cyclo[CH2CHCHCH2CHCHCHCH] surface species on rhodium (100)
functional: detailed balance with unit sticking on r2SCAN+rVV10//rev-vdW-DF2
remark: the same calculation in rev-vdW-DF2 missed its lab check on binding energies
log₁₀ of the desorption rate coefficient in s⁻¹ at 200 °C: -27.2
log₁₀ of the desorption rate coefficient in s⁻¹ at 300 °C: -19.2
log₁₀ of the desorption rate coefficient in s⁻¹ at 400 °C: -13.6

Zn(C2H5)2/W(110)
functional: detailed balance with unit sticking on r2SCAN+rVV10//rev-vdW-DF2
remark: the same calculation in rev-vdW-DF2 missed its lab check on binding energies; some starts fell apart, so it may be short-lived
log₁₀ of the desorption rate coefficient in s⁻¹ at 200 °C: -6.3
log₁₀ of the desorption rate coefficient in s⁻¹ at 300 °C: -2.3
log₁₀ of the desorption rate coefficient in s⁻¹ at 400 °C: 0.6

MeCpH adsorbed on Si-terminated HfSi(210) (axes b < c < a), MeCpH: 1-methylcyclopentadiene
functional: detailed balance with unit sticking on r2SCAN+rVV10//rev-vdW-DF2
remark: the same calculation in rev-vdW-DF2 missed its lab check on binding energies
log₁₀ of the desorption rate coefficient in s⁻¹ at 200 °C: 4.6
log₁₀ of the desorption rate coefficient in s⁻¹ at 300 °C: 7.0
log₁₀ of the desorption rate coefficient in s⁻¹ at 400 °C: 8.6

AlH3 on Al/Ru-terminated RuAl(110)
functional: detailed balance with unit sticking on rev-vdW-DF2
remark: this method missed its lab check on binding energies
log₁₀ of the desorption rate coefficient in s⁻¹ at 200 °C: -24.8
log₁₀ of the desorption rate coefficient in s⁻¹ at 300 °C: -17.8
log₁₀ of the desorption rate coefficient in s⁻¹ at 400 °C: -12.9

Ni(PF3)4/NiSi2(111) (Si-terminated)
functional: detailed balance with unit sticking on rev-vdW-DF2
remark: this method missed its lab check on binding energies
log₁₀ of the desorption rate coefficient in s⁻¹ at 200 °C: 12.5
log₁₀ of the desorption rate coefficient in s⁻¹ at 300 °C: 13.2
log₁₀ of the desorption rate coefficient in s⁻¹ at 400 °C: 13.6

AlH2Cl* on Al-terminated D0₂₃ (tI16) ZrAl3(110)
functional: detailed balance with unit sticking on optB88-vdW//rev-vdW-DF2
remark: the same calculation in rev-vdW-DF2 missed its lab check on binding energies
log₁₀ of the desorption rate coefficient in s⁻¹ at 200 °C: -4.5
log₁₀ of the desorption rate coefficient in s⁻¹ at 300 °C: -0.8
log₁₀ of the desorption rate coefficient in s⁻¹ at 400 °C: 1.8

AlH2(acac) adsorbed on Al/Cu-terminated η2-CuAl(001) (axes b < c < a), acac: acetylacetonate
functional: detailed balance with unit sticking on RPBE//rev-vdW-DF2
remark: the same calculation in rev-vdW-DF2 missed its lab check on binding energies
log₁₀ of the desorption rate coefficient in s⁻¹ at 200 °C: 8.6
log₁₀ of the desorption rate coefficient in s⁻¹ at 300 °C: 10.6
log₁₀ of the desorption rate coefficient in s⁻¹ at 400 °C: 12.0

Al(iPrNC(CH3)NiPr)(C2H5)2 on Al-terminated NiAl(100), iPr-amd: N,N'-diisopropylacetamidinate
functional: detailed balance with unit sticking on rev-vdW-DF2
remark: this method missed its lab check on binding energies; a bond is so stretched that an adsorbate may be little more than its pieces
log₁₀ of the desorption rate coefficient in s⁻¹ at 200 °C: -1.0
log₁₀ of the desorption rate coefficient in s⁻¹ at 300 °C: 3.1
log₁₀ of the desorption rate coefficient in s⁻¹ at 400 °C: 5.9

Co(Me-amd)2 adsorbed on Co(0001), Me-amd: N,N'-dimethylacetamidinate
functional: detailed balance with unit sticking on optB88-vdW//rev-vdW-DF2
remark: the same calculation in rev-vdW-DF2 missed its lab check on binding energies
log₁₀ of the desorption rate coefficient in s⁻¹ at 400 °C: -0.5

CH3NHCCH on θ-CuAl2(101), Al/Cu termination
functional: detailed balance with unit sticking on rev-vdW-DF2
remark: this method missed its lab check on binding energies
log₁₀ of the desorption rate coefficient in s⁻¹ at 200 °C: -8.8
log₁₀ of the desorption rate coefficient in s⁻¹ at 300 °C: -4.0
log₁₀ of the desorption rate coefficient in s⁻¹ at 400 °C: -0.7

iPr-dad adsorbed on Ni/Si-terminated NiSi(010) (axes b < a < c), iPr-dad: 1,4-diisopropyl-1,4-diazabutadiene
functional: detailed balance with unit sticking on optB88-vdW//rev-vdW-DF2
remark: the same calculation in rev-vdW-DF2 missed its lab check on binding energies
log₁₀ of the desorption rate coefficient in s⁻¹ at 200 °C: -14.7
log₁₀ of the desorption rate coefficient in s⁻¹ at 300 °C: -8.7
log₁₀ of the desorption rate coefficient in s⁻¹ at 400 °C: -4.5

CH3OH adsorbed on Si-terminated ZrSi2(021) (c < a < b)
functional: detailed balance with unit sticking on r2SCAN+rVV10//rev-vdW-DF2
remark: the same calculation in rev-vdW-DF2 missed its lab check on binding energies
log₁₀ of the desorption rate coefficient in s⁻¹ at 200 °C: 8.2
log₁₀ of the desorption rate coefficient in s⁻¹ at 300 °C: 9.6
log₁₀ of the desorption rate coefficient in s⁻¹ at 400 °C: 10.4